## InGa3Te4 in P3m1
MACE-MPA-0+D3(BJ) (machine-learned potential) results
mean atomic volume: 30.4 Å³/atom

## tetragonal GaSr2AsN4 in P4mm
GGA-PBEsol results
mean atomic volume: 14.1 Å³/atom

## GaAl6P7 in Cm
GGA-PBEsol results
mean atomic volume: 20.4 Å³/atom

## orthorhombic Sn2Ag5Hf in Pmm2, +2% biaxial strain in the (100) plane, other dimensions held
GGA-PBEsol results
calculated energy band gap: 0.00 eV